Calculated properties

MgCdSeS (space group P1) by DFT-r2SCAN (remark: without LO-TO splitting) => top zone-centre optical mode 354 cm^-1
Mg2TaN3 (space group Cmc21) by DFT (LDA) => average high-frequency dielectric constant 5.265, mean long-wavelength refractive index 2.295
Na3TeF (space group Pm-3m), (001)-plane biaxial strain: -0.8% by MACE-MPA-0 (machine-learned potential) => strain energy per atom 0.683 meV per atom, average in-plane stress (tensile positive) -0.649 GPa
Ag2CdGeTe3Se (space group Cm) by PBE0 => volume per atom 31 Å^3/atom